Simulation summary

The C<sub>i</sub> defect in SnNi<sub>4</sub>Y (Cmmm) was studied in DFT (r2SCAN), where its binding energy (BE) of one additional C atom equals -0.84 eV, its effective volume of one added carbon atom equals 10.6 Å^3 and its net cell magnetic moment change ΔM for one added C atom equals 0.00 μ_B.

The C<sub>i</sub> defect in D024 Pd<sub>3</sub>Zr was studied in DFT (r2SCAN), where its binding energy (BE) of one additional C atom equals -2.52 eV, its effective volume of one added carbon atom equals 10.3 Å^3 and its net cell magnetic moment change ΔM for one added C atom equals 0.00 μ_B.

Within DFT (r2SCAN), the C<sub>i</sub> defect in Ni<sub>4</sub>ZrMg (F-43m) is found to have a binding energy (BE) of one additional C atom of -1.87 eV, an effective volume of one added carbon atom of 11.4 Å^3 and a net cell magnetic moment change ΔM for one added C atom of 0.00 μ_B.

Within DFT (r2SCAN), the C<sub>i</sub> defect in orthorhombic Ni<sub>2</sub>Ge is found to have a binding energy (BE) of one additional C atom of -2.81 eV, an effective volume of one added carbon atom of 8.9 Å^3 and a net cell magnetic moment change ΔM for one added C atom of 0.00 μ_B.